DFT (r2SCAN) predicts that B2 AlPd(111) surface has a work function Φ of 4.53 eV.